When zinc-blende CdTe (F-43m) is calculated with HSE06@PBE, the computed band gap is 1.5 eV. When it is measured, the band gap is 1.44 eV (β, 300 K).